monoclinic HfO2 (P21/c), In on Hf's site next to N on O's site, charge +1, spin 1/2, on the O site with 3 Hf at a mean 2.08 Å, about C1 symmetry, nucleus: O with 1 N at 1.39 Å and 3 Hf at 2.24 to 2.29 Å, 1.39 Å from the atom with the most spin
functional: HSE06
principal ¹⁷O hyperfine value (smallest in size): 6.59 MHz
principal ¹⁷O hyperfine value (middle in size): 10.3 MHz
principal ¹⁷O hyperfine value (largest in size): -54.9 MHz
core-polarization part of the isotropic ¹⁷O hyperfine coupling: 15.1 MHz

beta-Ga2O3 (C2/m), Hf–O complex (Hf(Ga)–O(i)), charge 0, spin 1/2, on the Ga site with 6 O at a mean 2.00 Å, about C1 symmetry, nucleus: O with 2 Ga at 1.86 to 1.92 Å, 1 Hf at 2.05 Å and 1 O at 2.05 Å, 2.05 Å from the atom with the most spin
functional: HSE06
remark: this charge is never the stable one
principal ¹⁷O hyperfine value (smallest in size): -5.59 MHz
principal ¹⁷O hyperfine value (middle in size): -6.07 MHz
principal ¹⁷O hyperfine value (largest in size): -145 MHz
core-polarization part of the isotropic ¹⁷O hyperfine coupling: 39.6 MHz

GaAs, As–O complex (As(Ga)–O(As)), charge 0, spin 1/2, about C3v symmetry, nucleus: O with 3 Ga at 1.98 Å, part of the defect, 3.11 Å from the atom with the most spin
functional: HSE06
remark: this charge is never the stable one; the cell is far too small for this state
principal ¹⁷O hyperfine value (smallest in size): -175 MHz
principal ¹⁷O hyperfine value (middle in size): -175 MHz
principal ¹⁷O hyperfine value (largest in size): -180 MHz
core-polarization part of the isotropic ¹⁷O hyperfine coupling: -4.90 MHz

monoclinic ZrO2 (P2_1/c), Cl–O complex (Cl(O)–O(i)), charge -2, spin 1/2, on the O site with 3 Zr at a mean 2.09 Å, about C1 symmetry, nucleus: O with 4 Zr at 2.13 to 2.23 Å, 2.16 Å from the atom with the most spin
functional: HSE06
principal ¹⁷O hyperfine value (smallest in size): 3.40 MHz
principal ¹⁷O hyperfine value (middle in size): -4.75 MHz
principal ¹⁷O hyperfine value (largest in size): 5.12 MHz
core-polarization part of the isotropic ¹⁷O hyperfine coupling: 0.61 MHz

alpha-Al2O3, Al-site Hg, charge 0, spin 1/2, about C1 symmetry, nucleus: O with 4 Al at 1.84 to 2.00 Å, 6.01 Å from the atom with the most spin
functional: HSE06
principal ¹⁷O hyperfine value (smallest in size): -2.87 MHz
principal ¹⁷O hyperfine value (middle in size): -2.95 MHz
principal ¹⁷O hyperfine value (largest in size): -14.1 MHz
core-polarization part of the isotropic ¹⁷O hyperfine coupling: 2.95 MHz

A-type La2O3, La-site Fe, charge +3, spin 2, about C1 symmetry, nucleus: O with 5 La at 2.61 to 2.81 Å and 4 O at 2.87 to 2.95 Å, 3.43 Å from the atom with the most spin
functional: HSE06
remark: this charge is never the stable one; a lower, rearranged state exists
principal ¹⁷O hyperfine value (smallest in size): 21.8 MHz
principal ¹⁷O hyperfine value (middle in size): 22.1 MHz
principal ¹⁷O hyperfine value (largest in size): -74.9 MHz
core-polarization part of the isotropic ¹⁷O hyperfine coupling: 27.7 MHz

MgO (Fm-3m), Li on Mg's site next to N on O's site, charge +1, spin 1/2, about C1 symmetry, nucleus: O with 5 Mg at 2.02 to 2.07 Å and 1 Li at 2.22 Å, 2.74 Å from the atom with the most spin
functional: HSE06
remark: this charge is never the stable one
principal ¹⁷O hyperfine value (smallest in size): 0.82 MHz
principal ¹⁷O hyperfine value (middle in size): 0.92 MHz
principal ¹⁷O hyperfine value (largest in size): -8.90 MHz
core-polarization part of the isotropic ¹⁷O hyperfine coupling: 2.44 MHz

rutile GeO2, Ge-site Os, charge 0, spin 1, about D2h symmetry, nucleus: O with 2 Ge at 1.88 Å and 1 Os at 1.95 Å, 1.95 Å from the atom with the most spin, mean of 2 alike
functional: HSE06
principal ¹⁷O hyperfine value (smallest in size): 4.06 MHz
principal ¹⁷O hyperfine value (middle in size): 8.02 MHz
principal ¹⁷O hyperfine value (largest in size): -8.63 MHz
core-polarization part of the isotropic ¹⁷O hyperfine coupling: 4.40 MHz